formula  symmetry  system  functional  remark  result
TaN  P6̄2m  sulfur trapped by the tantalum vacancy, most stable of the nonequivalent Ta vacancy sites, S with 1 Ta and 3 N neighbors, including vacancy formation, S uptake from H₂S with H₂ evolution, Ta chemical potential set by pure Ta  r²SCAN  not checked against measurements  dissolution energy neglecting zero-point vibrations 5.72 eV; dissolution energy including zero-point vibrational energy 5.62 eV
monoclinic (P21/c) ZrO2 with Sc on 6.25% of the cation sites and Cl on 3.12% of the anion sites  -  stress-free, one quasi-random Zr30Sc2O62Cl2 cell  LDA  not checked against measurements  energy difference from the polar Pca2_1 phase, E − E(Pca2_1) -46.9 meV per formula unit
InP  F4̄3m  primary knock-on phosphorus atom, coordination 4 In, 144-atom box, 0 K, recoil angle ≈3° to [111] and 68° to a PKA-to-neighbor bond vector, impact parameter b = 2.2 Å for In 4.4 Å ahead  r2SCAN molecular dynamics  not checked against measurements; from the kinematics of one head-on collision with a free atom  minimum incident Xe ion energy to transfer the threshold displacement energy (any surviving defect) 14.1 eV; minimum electron kinetic energy to reach the recoil threshold for any residual lattice damage 111 keV
NbSi₂  P6₂22  oxygen trapped by the silicon vacancy, oxygen with 1 Si in its first coordination shell  r2SCAN+rVV10 on rescaled r2SCAN geometries  not checked against measurements  vacancy trapping energy of interstitial oxygen neglecting zero-point energy (positive when trapping is favorable) 1.68 eV; O–vacancy binding energy (relative to interstitial O, positive for attraction, with r2SCAN ZPE correction) 1.70 eV
the gas-phase reaction MoCp2 + Si(OH)2(OSiH3)2 → MoH(OSi(OH)(OSiH3)2)Cp2  -  second reactant: a molecular model of a geminal silanol; surface modeled: silica  r2SCAN-D4//ωB97X-D3(BJ)  not checked against measurements  ΔH_rxn at 298 K -139.3 kJ/mol
amorphous HfO2 with 6.7 OH per nm²  -  C atom (in C9H17N2Zr; bonded to 3 H and N; C-N 1.46 Å; one of 3 alike) of the adsorbed product of the step O-H* + ZrCp(NMe2)3 → O-Zr(C5H5)(NMe2)2* + HNMe2, coverage 0.84 per nm²  PBEsol ΔSCF on r2SCAN+rVV10 geometries  its lab check passed, but had no case like this; one small patch, and a learned potential made the glass; the product may have lower forms  C 1s core-level binding energy (CLBE, from the surface's pre-adsorption vacuum level, aligned to one measured peak) 289.59 eV
oxygen vacancy in amorphous Ga–Sn–Zn–O (Ga:Sn:Zn = 1:2:4)  -  mean over sites, EF = Ec, versus ½O₂  HSE06  a learned potential made the glass; not checked against measurements  charged-state formation energy (q = +2) 3.33 eV
a-InZnO (In:Zn = 5:1)  -  O atom (bonded to 3 In and 1 Zn; 3.86 Å from the defect) at interstitial H (charge +1; as a hydroxyl; nearest metals Zn at 2.5 Å, In at 2.6 Å, In at 2.6 Å, In at 3.0 Å and Zn at 3.2 Å)  LAK on r2SCAN geometries  such values missed their lab check; a learned potential made the glass  ¹⁷O C_Q -3.28 MHz
In(OH)₂(H₂O)–PH₂ + H2O (aqueous In–P cleavage, InP cluster model)  -  no explicit water beyond the model, etchant concentration 1 mol·L⁻¹, hydrolysis mechanism  PBE0-D3(BJ)/SMD//B3LYP-D4  this method missed its lab check; the metal has fewer neighbors than in many solids, so may react far more easily than its film; the metal may hold too few waters; ωB97M-V's barriers on metals are below measured ones  effective activation Gibbs energy at 25 °C (maximum rise above the lowest preceding minimum, reactants included) 91.9 kJ/mol; log10 of the per-bond transition state theory rate in s⁻¹ at 25 °C in pure H2O -3.3
a-SiO₂ on a-InGaZnO₄ (model 2)  -  In atom (bonded to 5 O at 2.06 to 2.23 Å; 3.0 Å from the defect's centre; 0.3 Å into the amorphous InGaZnO4 from the interface) at an O vacancy with added 2 H (charge +4; 0.2 Å into the amorphous SiO2 from the interface) in a stack  HSE06  one small model of the interface; atoms move off their sites; the passivant doesn't stay bonded at the defect  IAO-derived net atomic charge q(In) in the ground state 1.25 e
pristine Ru(101̄0)  -  ordered monolayer of the phosphonic acid C8H19O3P (R-PO(OH)2 → RPO3H* + ½ H2, R = octyl), grafting density 3.49 molecules/nm², 2 per simulation cell  rev-vdW-DF2  this kind of calculation missed its lab check; such changes were mostly too negative  work-function modification Δϕ due to the coating -1.26 eV
beta-Ga2O3  C2/m  In on Ga's site next to Zn on Ga's site, charge 0, spin 1/2, on the Ga site with 4 O at a mean 1.84 Å and the Ga site with 6 O at a mean 2.00 Å, about Cs symmetry, nucleus: O with 3 Ga at 1.84 to 1.92 Å, 2.78 Å from the atom with the most spin, mean of 2 alike  HSE06  -  p-projected spin magnetization within the atom's PAW sphere 0.018 electrons
vapor-phase conversion of MoO(CH₃)Cl₃ and Al(CH₃)₃ into MoO(CH₃)₂Cl₂ and Al(CH₃)₂Cl by exchange of ligands  -  -  transition-state theory with Eckart tunneling on ωB97M-V//ωB97X-D3(BJ)  not checked against measurements; overstated, as the saddle lies below the reactants  common logarithm of the high-pressure limiting rate coefficient in cm³ molecule⁻¹ s⁻¹ at 100 °C -12.9; common logarithm of the high-pressure limiting rate coefficient in cm³ molecule⁻¹ s⁻¹ at 200 °C -13.6; common logarithm of the high-pressure limiting rate coefficient in cm³ molecule⁻¹ s⁻¹ at 300 °C -13.9; common logarithm of the high-pressure limiting rate coefficient in cm³ molecule⁻¹ s⁻¹ at 400 °C -14.2
Cu₃Au  Pm3̄m  mode I cleavage on (100), L1₂ structure, cleaved between planes 1.87 Å apart, pure Cu termination on one face and mixed Cu–Au on the other  r²SCAN  not checked against measurements  ideal work of separation to form two surfaces relaxed with (1×1) periodicity 3.06 J/m^2; sum of the unrelaxed surface energies of the two cleavage faces (γ1 + γ2) 3.11 J/m^2; σ_max of the rigid traction–separation curve 21.1 GPa; separation δ at maximum traction 0.56 angstrom; unrelaxed cleavage energy per broken bond 0.34 eV
In₃AlAs₄  P4̄3m  Bi-for-In substitution (BiIn), ordered structure, atoms exchanged with the bulk elements  r2SCAN+rVV10 with HSE06 band edges  not checked against measurements  formation energy ΔEf with the Fermi level at the center of the bandgap 1.73 eV; q minimizing the formation energy E_f(q) at EF = Eg/2 above the VBM 1 e
monoclinic ZrO₂  P2₁/c  Ta-for-Zr substitution paired with a N-for-O substitution (TaZr–NO), most favourable atomic arrangement for each defect charge  DD-r2SCAN  the supercell may bias an open shell's anisotropy; not checked against measurements  sensitivity of the defect formation energy to biaxial tensile strain in the (001) plane, charge state -1, electron chemical potential at the VBM 10 meV/%; strain coefficient of the formation energy for uniaxial stress along [100], tension positive, charge state q = -1, EF = VBM -46 meV/%
AlN(0001) covered by 3/4 ML OH + 1/4 ML H₂O at Al atop sites  -  band of the bend of OH bonded to Al (mixed with the torsion of OH2 bonded to Al; Al-O stretch of OH bonded to Al; the lower in wavenumber of 2 such; 5 modes per cell), 1.0 nm² supercell  rev-vdW-DF2  not checked against measurements; the slab has an unscreened polarization field  infrared intensity per cell for polarization perpendicular to the surface 240 km/mol
clean amorphous Al₂O₃  -  C atom (in C2H5Zn; bonded to 2 H, C and Zn) of reacted ZnEt2 (split into C2H5Zn (on O) and C2H5 (on Al)), coverage 0.90 × 10¹⁴ cm⁻²  PBEsol ΔSCF on r2SCAN+rVV10 geometries  its lab check passed, but had no case like this; one small patch, and a learned potential made the glass; other products may be lower  C 1s core-level binding energy (CLBE, from the surface's pre-adsorption vacuum level, aligned to one measured peak) 289.47 eV
pristine Mo(110)  -  surface Mo atom (bonded to 10 Mo, and to Cl and Si of the adsorbate; 0.1 Å above the adsorbate-free surface's top heavy atom; one of 2 alike) beside intact adsorbed SiCl2, coverage 0.89 × 10¹⁴ cm⁻²  PBEsol ΔSCF on r2SCAN+rVV10 geometries  its lab check passed, but had no case like this; at best metastable, as a reacted form is lower  BE(Mo 3d5/2) relative to the Fermi edge with single-line experimental calibration 227.73 eV; binding energy offset of the molybdenum 3d5/2 photoemission peak from the substrate's own peak -0.16 eV
amorphous In-Ga oxide (In:Ga = 1:1)  -  O atom (bonded to 3 In and 1 Ga; 3.74 Å from the defect) at an O vacancy (charge +2; the missing O was bonded to 3 In; nearest metals In at 2.7 Å, In at 2.7 Å, Ga at 2.8 Å, In at 2.9 Å and In at 3.2 Å)  r²SCAN  such values missed their lab check; a learned potential made the glass  ¹⁷O C_Q 2.17 MHz; EFG tensor asymmetry 0.31
free-standing 1H-WS₂ monolayer with one top-face S monovacancy and a single B atom on the sheet  -  -  RPBE-D3(0) on r2SCAN+rVV10 geometries  r2SCAN+rVV10 missed the one such barrier measured; bonds of the sheet break open; only between two bound sites, not for getting free; partly strain, at r2SCAN+rVV10's lattice constant  barrier for passage through the layer for an atom arriving from above, measured from where it lands 2.96 eV; below-to-above crossing barrier from the landing site 1.13 eV
amorphous In-Ga oxide (In:Ga = 1:5)  -  O atom (neighbours Ga at 1.83 Å (which has 4 O), Ga at 1.89 Å (5 O), In at 2.14 Å (5 O)), defect-free, quenched sample 4, 1 eV broadening, energy scale calibrated to ZnO's measured peak  r2SCAN with half a core hole  not checked against measurements; a learned potential made the glass  O K-edge XAS peak cross-section (1st of 3 peaks) 1.02 Mb; oxygen K-edge photoabsorption cross section at peak 2 of 3 0.73 Mb; photoabsorption cross-section σ at the 3rd of 3 O K-edge peaks 0.74 Mb
reaction Ni(CH2CHCH2)(Cp)* → Ni(cyclo[CCHCHCHCH])(CH2CHCH2)* + H* on Ni-terminated δ-Ni2Si(100) (axes b < a < c) precovered with 4.8 I per nm²  -  1.05 nm² surface supercell  r2SCAN+rVV10//rev-vdW-DF2  the same calculation in rev-vdW-DF2 missed its lab check on clean surfaces' barriers; the layer rearranges into a higher form than its reference, and a lower one may exist; it binds differently on the clean surface  ΔETS relative to the clean surface (gas-phase reference for both) 2.57 eV
Cl substituting for Ni at the coincidence interface of Si-terminated NiSi2(111) with Si-terminated 3C-SiC(111)  -  one solute atom per 1.13 nm², matched at 9:13 surface cells, rotated by 13.9°, SiC strained by 2.9% and 2.9%  GGA-PBEsol  the same calculation in r2SCAN missed its lab check; an idealized interface, with no sites tried inside the SiC; the conductor would break within itself first  Rice-Wang change in work of separation per solute atom, solute on the NiSi₂ fracture surface (negative if embrittling) -2.60 eV
β-Si3N4(0001) with 6.0 NH2 and 6.0 NH per nm²  -  etch step (*N)ZrF3 + HCl(g) → *NH + ZrClF3(g) (HCl breaking the last Zr-N back bond; once the site has reacted with 2 HF; Zr in place of the reacting Si atom; the site also has a dative bond to *NH2), 1.50 nm² cell  r2SCAN+rVV10  -  ZPE correction to the reaction energy (separated reactants → separated products) 0.09 eV
O-transfer channel of the gas-phase RuCl₄ + N₂O reaction leading to RuOCl₄ + N₂  -  -  transition-state theory with Eckart tunneling on r2SCAN-D4//ωB97X-D3(BJ)  the same calculation in ωB97M-V missed its lab check on rates; a ground state's spin is unsure; spin-contaminated; a far lower saddle may exist  common logarithm of the high-pressure limiting rate coefficient in cm³ molecule⁻¹ s⁻¹ at 100 °C -27.6; common logarithm of the high-pressure limiting rate coefficient in cm³ molecule⁻¹ s⁻¹ at 200 °C -24.5; common logarithm of the high-pressure limiting rate coefficient in cm³ molecule⁻¹ s⁻¹ at 300 °C -22.3; common logarithm of the high-pressure limiting rate coefficient in cm³ molecule⁻¹ s⁻¹ at 400 °C -20.8
4H-SiC  -  Mg-for-Si substitution paired with a C-on-Si antisite (MgSi–CSi), polytype 4H, total charge Q = +1, local symmetry Cs  HSE06 at r2SCAN's lattice  the ground state's spin is unsure  minimum C-C bond distance at the defect site 1.421 angstrom
Co  P63/mmc  step along [-12-10] (that of faces tilted towards (0001)) on the (10-11) surface, unreconstructed, terrace ending in a close pair of planes, one layer high, from the vicinal (20-23) surface with terraces 10.0 Å wide, lowest-energy edge termination in PBEsol, whose least coordinated atom is Co with 7 neighbours  GGA-PBEsol  the same calculation in r2SCAN+rVV10 missed its lab check; depends on the convention for the terraces' area, here their perpendicular projection  E_step per period along the step 258 meV; E_step per unit length 105.3 meV/Å
the aqueous cleavage of the Ge-Si bond of GeH3-SiH3 (a cluster model of SiGe) by water (helped by H3PO4)  -  3 further explicit waters, etchant at 1 mol/L, direct path with no adduct  ωB97M-V/SMD//B3LYP-D4  this method missed its lab check; ωB97M-V's barriers for Ge and SiGe are far above those from measured etch rates  effective activation Gibbs energy at 25 °C (maximum rise above the lowest preceding minimum, reactants included) 194.0 kJ/mol; decadic logarithm of the Eyring–Polanyi rate per bond in s⁻¹ at 25 °C with etchant at 1 mol dm⁻³ -21.2; log_10 of the per-bond second-order Eyring rate constant (M⁻¹ s⁻¹) at 25 °C in the dilute limit -21.2
the aqueous reaction SiH2F(SiH3) + NH2OH → SiH2F(ONH2) + SiH4  -  undissociated molecules at 1 mol/L in pure water, no explicit solvent  PBE0-D3(BJ)/SMD//B3LYP-D4  checked against only a few measurements  Gibbs free energy of reaction at 25 °C -85.6 kJ/mol
α-quartz SiO2  P3221  Ge on Si's site next to Sn on Si's site, charge -1, spin 1/2, about C1 symmetry, nucleus: O with 1 Si at 1.59 Å and 1 Sn at 2.02 Å, 2.02 Å from the atom with the most spin  HSE06  a lower, rearranged state exists; the sign means little, as η is near 1  ¹⁷O NQCC 3.77 MHz; asymmetry parameter of the electric-field-gradient (EFG) tensor 0.99
ZnO  -  Ga-for-Zn substitution paired with a Cu-for-Zn substitution (GaZn–CuZn), charge +1, spin 1/2, about C1 symmetry, nucleus: Zn with 4 O at 1.96 to 1.99 Å, 3.17 Å from the atom with the most spin  DD-PBE0 on HSE06 geometries  -  ⁶⁷Zn quadrupolar coupling constant CQ -3.40 MHz; Voronoi spin population of the atom 0.001 electrons